Calculated properties

* low-cristobalite SiO<sub>2</sub>(101) carrying 4.9 single silanol (≡Si–OH) sites per nm², etch step (*NH)Si(CH3)3 + HF(g) → *NH2 + SiF(CH3)3(g) (HF breaking the last Si-N back bond), 1.63 nm² cell: r2SCAN+rVV10 (remark: this method missed its lab check on barriers; a higher saddle may lie on the way; the saddle covers only a later part of the step; the saddle covers only part of the step) reverse barrier (from the adsorbed products) 0.93 eV